1. SiO₂-covered Si(001) strained by 1.5% in biaxial compression, O atom (bonded to 2 Si at 1.60 to 1.62 Å with an angle of 146°; 3.3 Å from the defect's centre; 4.3 Å into the amorphous SiO2 from the other interface) at interstitial H (charge -1; 5.1 Å into the amorphous SiO2 from the interface) in a stack: DFT-HSE06 (remark: one small model of the interface) ground-state IAO charge of O -0.93 e
2. amorphous Al₂O₃ film on a β-Ga₂O₃(2̄01) substrate, O atom (bonded to 2 Al at 1.76 to 1.78 Å and 1 Ga at 2.22 Å; 4.6 Å from the defect's centre; 1.0 Å into the amorphous Al2O3 from the interface) at an O vacancy (charge 0; 0.8 Å into the β-Ga2O3 from the interface) in a stack: DFT-HSE06 (remark: one small model of the interface; the glass has partly ordered) ground-state IAO charge of O -0.89 e
3. amorphous SiO₂ with an orthorhombic Hf₀.₅Zr₀.₅O₂(100) overlayer, O atom (bonded to 2 Si at 1.62 to 1.64 Å with an angle of 114°; 2.5 Å from the defect's centre; 4.4 Å into the amorphous SiO2 from the interface) at an O vacancy (charge 0; 5.7 Å into the amorphous SiO2 from the interface) in a stack: DFT-HSE06 (remark: one small model of the interface; the alloy is an ordered stand-in) ground-state IAO charge of O -0.92 e
4. HfO2/SiO2 on Si0.75Ge0.25(001) strained to Si, O atom (bonded to 2 Si at 1.58 to 1.74 Å with an angle of 141°; 2.7 Å from the defect's centre; 2.5 Å into the amorphous SiO2 from the Si0.75Ge0.25/SiO2 interface at the channel's upper face) at a Si dangling bond (backed by one Ge, one O and one Si) with added O (charge -1; 0.3 Å into the amorphous SiO2 from the Si0.75Ge0.25/SiO2 interface at the channel's upper face) in a stack: DFT-HSE06 (remark: one small model of the interface; the alloy is an ordered stand-in) ground-state IAO charge of O -0.94 e
5. amorphous HfO2 on amorphous In3GaZn2O8, O atom (bonded to 3 Hf at 2.13 to 2.23 Å; 2.4 Å from the defect's centre; 2.5 Å into the amorphous HfO2 from the interface) at an O vacancy (charge 0; 0.4 Å into the amorphous HfO2 from the interface) in a stack: DFT-HSE06 (remark: one small model of the interface) ground-state IAO charge of O -0.83 e
6. amorphous Al₂O₃ film on amorphous SiO₂, O atom (bonded to 4 Al at 1.82 to 2.04 Å; 4.3 Å from the defect's centre; 5.4 Å into the amorphous Al2O3 from the interface) at an O vacancy (charge +2; 3.7 Å into the amorphous Al2O3 from the interface) in a stack: DFT-HSE06 (remark: one small model of the interface; includes a wider rearrangement of the stack) ground-state IAO charge of O -0.86 e
7. amorphous SiO2 on amorphous InGaZnO4, added O atom (bonded to 3 In at 2.08 to 2.20 Å and 1 Zn at 2.09 Å; 3.6 Å into the amorphous InGaZnO4 from the interface) at interstitial O (charge -2; 3.6 Å into the amorphous InGaZnO4 from the interface) in a stack: DFT-HSE06 (remark: one small model of the interface; includes a wider rearrangement of the stack) ground-state IAO charge of O -0.94 e
8. Al₂O₃/GaN(0001) stack, O atom (bonded to 1 H at 1.00 Å, 1 Al at 1.84 Å and 1 Ga at 1.93 Å; bonded to the added H; 0.8 Å into the amorphous Al2O3 from the interface at the Ga face (0001) of GaN) at an O vacancy with added 2 H (charge +4; 1.7 Å into the amorphous Al2O3 from the interface at the Ga face (0001) of GaN) in a stack: DFT-HSE06 (remark: one small model of the interface; the glass has partly ordered; includes a wider rearrangement of the stack; the passivant doesn't stay bonded at the defect) ground-state IAO charge of O -0.73 e
9. amorphous Al2O3 on amorphous InGaZnO4, O atom (bonded to 2 Ga at 1.89 to 1.97 Å and 1 Zn at 2.03 Å; 2.3 Å from the defect's centre; 2.3 Å into the amorphous InGaZnO4 from the interface) at N on O's site with added H (charge 0; 0.7 Å into the amorphous InGaZnO4 from the interface) in a stack: DFT-HSE06 (remark: one small model of the interface; includes a wider rearrangement of the stack) ground-state IAO charge of O -0.95 e